When a (110)-oriented surface of Au2Er (#139) is calculated with RPBE (remark: on (110), C next to Er, O to Au and Er), the energy of CO2's fragments side by side in RPBE is 0.84 eV.

We ran RPBE on a (001)-oriented surface of In3AgSb2Te2 (#115) (remark: on (001), C next to Ag, O to In and Te) and found that its energy of CO2's fragments side by side in RPBE is 2.49 eV.

When a (110)-oriented surface of zinc-blende BiIn is calculated with RPBE (remark: on (110), C nearest to In, O to Bi and In), the energy of CO2's fragments side by side in RPBE is 1.78 eV.

When a (001)-oriented surface of GaNa6As3 (#2) is calculated with RPBE (remark: on (001), C next to Na, O to As and Na), the energy of CO2's fragments side by side in RPBE is 1.15 eV.

We ran RPBE on the (111) surface of HfZnAl2 (P4/mmm) (remark: on (111), C next to Al, O to Al and Hf) and found that its energy of CO2's fragments side by side in RPBE is -1.01 eV.

We ran RPBE on a (100)-oriented surface of GaIn3Sb4 (#215) (remark: on (100), C nearest to In, O to In and Sb) and found that its energy of CO2's fragments side by side in RPBE is 1.65 eV.

We ran RPBE on a (10-14)-oriented surface of ZnCeGe (#194) (remark: on (10−14), next to Ce and Zn) and found that its energy of CO2's fragments side by side in RPBE is -1.91 eV.

When a (0001)-oriented surface of D019 PtCo3 is calculated with RPBE (remark: on (0001), C next to Co, O to Co and Pt), the energy of CO2's fragments side by side in RPBE is 0.43 eV.

When a (011)-oriented surface of Bi4In4Ba3 (#71) is calculated with RPBE (remark: on (011), C nearest to Ba, O to Ba and Bi), the energy of CO2's fragments side by side in RPBE is 1.06 eV.

When the (110) surface of tetragonal WSi2 (I4/mmm) is calculated with RPBE (remark: on (110), C next to W, O to Si and W), the energy of CO2's fragments side by side in RPBE is -1.68 eV.

We ran RPBE on the (011) surface of ZrCuZn5 (Pnma) (remark: on (011), C next to Zn, O to Zn and Zr) and found that its energy of CO2's fragments side by side in RPBE is -0.65 eV.

We ran RPBE on a (001)-oriented surface of AlLa2Ge (#38) (remark: on the first side of (001), next to Al and La) and found that its energy of CO2's fragments side by side in RPBE is -2.30 eV.